* Cs2AgCuBr6 (I4/mmm), (100) surface, 14.8 Å film: SOGGA ionization energy 6.02 eV
* FeBi2 (#140), (101)-oriented surface, 8.7 Å thick film: PET-OMat-S (machine-learned potential) surface energy 0.33 J/m2
* IrCo7Si8 (#146): PBEsol density of states within about 0.4 eV of the Fermi level 0.431 states/eV per atom
* Ba2ZnAsSb (#11), (100)-oriented surface, 14.9 Å thick film: r2SCAN surface energy 0.32 J/m2
* NbW4AlN6 (#156), neutral aluminum-on-tungsten antisite defect (site 3 of 4), 48-atom host supercell: PBEsol mean outward shift of the defect site's first shell of neighbours -0.128 Å, largest shift of a host atom 0.280 Å
* Co2Zr3Si4 (#12), zirconium-site scandium (13-fold site), site fraction 1/9: r2SCAN substitution energy 0.01 eV
* GeI2 (#164), two-dimensional crystal, 4 monolayers: LDA ionization energy 5.71 eV
* MnCo3Ga4 (#123): PBEsol transverse speed of sound in a polycrystal 2.971 km/s, elastic Debye temperature 434.6 K
* chalcopyrite CdSiAs2: HSE12 mean electron effective mass 0.09 m_e
* IrIn (#12), (010)-oriented surface, 8.9 Å thick film: HSE06 (remark: doubtful: it includes the strain energy of another functional's geometry) surface energy 1.36 J/m2
* Ta5WAl2C4 (P-3m1): HSE12s density of states within about 0.4 eV of the Fermi level 0.257 states/eV per atom
* Bi2S2Se, selenium-site iodine in a sheet, site fraction 1/7: r2SCAN substitution energy 1.00 eV